DFT results

ordered Mg0.5Hg0.5S (#26) was studied in DFT-PBEsol, where its directional harmonic mean hole mass ⟨1/mh*⟩⁻¹ equals 0.466 m₀, its arithmetic mean of the Voigt and Reuss shear moduli equals 16.33 GPa, its E_Hill equals 44.83 GPa, its Poisson's ratio (Voigt–Reuss–Hill average) equals 0.372 and its longitudinal sound velocity vl (polycrystalline) equals 4.000 km s⁻¹.
The neutral point defect V_Ba (site 2 of 2) in LiBa3Ru2O9 (#164) (30-atom simulation cell) was studied in DFT-r2SCAN, where its near-Fermi-level density of states (DOS, window half-width ≈ 0.4 eV) equals 0.634 states/eV per atom.
Within r2SCAN+D3(BJ)-ATM, F substituting for O (next to 1 Cd and 3 Zn) in Mg2CdZnO4 (P3m1) (1 in 16) (remark: doubtful: it includes the strain energy of another functional's geometry) is found to have a ΔE_sub of -0.08 eV.
The (100) face of Sc2S (#129) (t_film = 10.8 Å) was studied in DFT-HSE06, where its near-Fermi-level density of states (DOS, window half-width ≈ 0.2 eV) equals 0.501 states/eV per atom.
Within PET-OMat-S (machine-learned potential), LaFe2C2 (#70) (remark: without LO-TO splitting) is found to have a highest-frequency Γ mode without LO–TO splitting of 707 cm^-1.
The neutral point defect V_Si (site 4 of 11) in ordered Ge0.0625Si0.9375 (#25) (in the silicon-rich limit, using a cell of 32 atoms) was studied in DFT-HSE06 (remark: doubtful: it includes the strain energy of another functional's geometry), where its E_form equals 3.96 eV.
Within optB88-vdW, the point defect Sb_Ta in Ta2Pt3S2Se8 (#2) (1 of 4 replaced) (remark: doubtful: it includes the strain energy of another functional's geometry) is found to have a ΔE_sub of 2.49 eV.
An isolated sheet of Ta2CrS5Se (#8) (number of layers: 1) was studied in DFT-r2SCAN (remark: doubtful: it includes the strain energy of another functional's geometry), where its formation energy per atom equals -1.02 eV/atom.
Within DFT-PBEsol, the point defect Pt_Cu in copper nitride (#221) (1 of 24 replaced) is found to have a computed energy separation between the highest filled and lowest empty states of 0.000 eV.
An isolated sheet of InGeS3 (#12) (2 ML) was studied in r2SCAN+D3(BJ), where its computed bandgap energy equals 1.08 eV.
Within DFT-r2SCAN, YInBi2 (#123) is found to have an atomic volume of 29.4 Å3/atom.
Within WC, the (11-20) surface of TiSiC2 (P3m1) (6.5 Å film) is found to have an electron affinity (EA) of 3.17 eV.